DFT results

ordered Al₀.₇₅Ga₀.₂₅SF (P3m1) | HSEsol | CBM effective mass: 0.35 mₑ
C14H14PtO16 (P-1) | DFT (r2SCAN) | CBM effective mass: 1.81 mₑ
Bi₃NbO₇ (C222₁), +0.8% biaxial strain in the (010) plane | DFT (r2SCAN) | CBM effective mass: 0.65 mₑ
InGaSSe (P63mc) | BEEF-vdW | CBM effective mass: 0.18 mₑ
GeS₂ (P4₁2₁2) | hybrid DFT (HSE06) | CBM effective mass: 0.66 mₑ
H2Mn2O3 (P-3m1) | sX-LDA (remark: not the ground state) | CBM effective mass: 0.36 mₑ
CsSbH (C2/m) | DFT (PBEsol) (remark: doubtful: the gap is so narrow that the bands may be inverted) | CBM effective mass: 0.44 mₑ
In₂S₃ (Cc), -1.5% uniaxial strain along [010] | mBEEF | CBM effective mass: 0.28 mₑ
Ag3PSe4 (Pmn21), -0.8% biaxial strain in the (100) plane | DFT (r2SCAN) | CBM effective mass: 0.18 mₑ
SrCd2Cl6 (C2/m) | DFT (LDA) | CBM effective mass: 0.40 mₑ
K₂NiPbO₄ (P2/m) | hybrid DFT (HSE06) | CBM effective mass: 0.39 mₑ
GeCl3F3Si (C2/m), at 2 GPa | DFT (LDA) | CBM effective mass: 0.88 mₑ